Simulation summary

1. Cu2O(100) with 5.6 bridging OH per nm² (a model of copper's native oxide), reaction [C2H3O2]* + Ru(tmm)(CO)3 → [C2H3O2]Ru(tmm)(CO)2* + CO (Ru(tmm)(CO)3 = tricarbonyl(trimethylenemethane)ruthenium) at a full inhibitor layer of acetic acid (bound by AcOH + OH* → C2H3O2* + H2O; 5.6 per nm²), less one molecule per cell,, 1.43 nm² cell, gas at 10 Pa: transition-state theory on HSE06-D3(BJ)//r2SCAN+rVV10 (remark: not checked against measurements; an unconfirmed saddle; with estimated vibrations) activation energy for reaction out of the adsorbed state from the Arrhenius equation at 250 °C 2.17 eV, log10[k(250 °C)/s⁻¹] for the adsorbed precursor state reacting -8.5, log10 of the reverse rate constant in s⁻¹ at 250 °C 6.6, log10 of the reaction probability per impingement at T = 250 °C -20.3
2. bare Ru(0001), reaction [C4H9S]* + Ru(C6H6)(chd) → [C4H9S]Ru(C6H6)* + chd (Ru(C6H6)(chd) = (benzene)(1,3-cyclohexadiene)ruthenium) at a full inhibitor layer of butanethiol (bound by BuSH → C4H9S* + ½ H2; 5.7 per nm²), 1.57 nm² cell, gas at 10 Pa: transition-state theory on rev-vdW-DF2//r2SCAN+rVV10 (remark: not checked against measurements; from a constrained structure, not a true saddle; with estimated vibrations) activation energy for reaction out of the adsorbed state from the Arrhenius equation at 250 °C 7.10 eV, log10[k(250 °C)/s⁻¹] for the adsorbed precursor state reacting -55.5, log10 of the reaction probability per impingement at T = 250 °C -69.8